* alpha-niobium dioxide: DFT-HSE06 computed band gap 1.47 eV; vs experiment: band gap 0.88 eV
* C<sub>5</sub>H<sub>4</sub>N<sub>2</sub>O<sub>2</sub> [P2<sub>1</sub>/m, #11], at 1 GPa: r²SCAN+D3(BJ) computed lowest direct bandgap 3.062 eV
* MoGa<sub>2</sub>SbO<sub>8</sub> [Cmmm, #65]: DFT-PBEsol (remark: not the ground state) ΔE<sub>f</sub> -1.84 eV/atom
* TiRhCo<sub>2</sub> [P4/mmm, #123]: mBEEF computed band gap 0.00 eV
* OsS<sub>2</sub>Cl<sub>12</sub> [C2/m, #12]: rVV10 lowest q = 0 optical phonon frequency ν<sub>opt</sub> (minus sign if imaginary) 32.25 1/cm
* InGaMgO<sub>4</sub> [R3m, #160]: r²SCAN+D3(BJ) ΔE<sub>f</sub> -2.29 eV/atom
* tetragonal Fe2PtNiN [#123]: DFT-HSE06 net magnetic moment μ 1.29 Bohr magnetons per atom
* TaTiCu [P4/nmm, #129]: PET-OMat-S (machine-learned potential) (remark: without LO-TO splitting) maximum zone-center phonon frequency (no LO-TO splitting) 266 1/cm
* CoCuAl<sub>2</sub> [P4/mmm, #123], with the lattice vectors of RuCuAl<sub>2</sub>: PET-OMat-S (machine-learned potential) (remark: without LO-TO splitting) maximum zone-center phonon frequency (no LO-TO splitting) 358 1/cm
* Hf2SnV2S10 [P-3m1]: rVV10 volume 21.1 Å^3/atom
* InAlN<sub>2</sub> [Pca2<sub>1</sub>, #29]: DFT-r2SCAN average electron effective mass 0.21 m₀
* BePb<sub>3</sub>S<sub>4</sub> [P-43m, #215]: PET-MAD-S 1.6 (machine-learned potential) volume 28.7 Å^3/atom
* Co<sub>3</sub>Ni<sub>2</sub> [P4/mmm, #123], (110)-plane biaxial strain: +1.5%: DFT-PBEsol out-of-plane strain ε<sub>⊥</sub> for the (110) orientation -1.788 %
* PtTe2 [P63/mmc]: rev-vdW-DF2 density of states N(E) averaged over approximately E<sub>F</sub> ± 0.2 eV 0.463 states/eV per atom, E − E_1T 265.3 meV/atom
* Rb2LiAuH6 [I4/mmm], +1% uniaxial strain along [100], other dimensions held: TASK (remark: doubtful) harmonic average of the effective mass of holes over crystal directions 1.108 m₀
* BaSnCuSe<sub>3</sub> [P2<sub>1</sub>/m, #11], (010)-plane biaxial strain: +2%: DFT-r2SCAN volume 27.9 Å^3/atom
* K<sub>2</sub>TaBr<sub>6</sub> [Fm-3m, #225], (001)-plane biaxial strain: +0.75%: DFT (LDA) density of states N(E) averaged over approximately E<sub>F</sub> ± 0.2 eV 0.933 states/eV per atom
* HfTiCl<sub>6</sub> [Fm-3m, #225]: SevenNet-l3i5 (machine-learned potential) volume 30.2 Å^3/atom
* PdAgGa<sub>2</sub> [P4/mmm, #123]: DFT-HSE06 (remark: without LO-TO splitting) maximum zone-center phonon frequency (no LO-TO splitting) 179 1/cm
* Fe<sub>2</sub>CrCSn [P4/mmm, #123]: PET-OMat-S (machine-learned potential) Voigt–Reuss–Hill shear modulus 88.91 GPa, Young's modulus E in the Hill approximation 217.4 GPa, second-order elastic constant C<sub>11</sub> 260.7 GPa, second-order elastic constant C<sub>12</sub> 20.45 GPa, second-order elastic constant C<sub>13</sub> 73.58 GPa, second-order elastic constant C<sub>33</sub> 347.0 GPa
* monoclinic Nb2ReS6 [#8]: rVV10 volume 19.1 Å^3/atom
* Ta5W4Mo [P4/mmm], +3% uniaxial strain along [110], other dimensions held: TASK density of states N(E) averaged over approximately E<sub>F</sub> ± 0.2 eV 0.677 states/eV per atom
* Cr<sub>2</sub>OSBr<sub>2</sub> [Pmmn, #59]: TM (remark: doubtful) average electron effective mass 1.40 m₀
* Ru<sub>3</sub>Co<sub>2</sub>Al<sub>5</sub> [R-3m, #166]: LAK ΔE<sub>f</sub> -0.64 eV/atom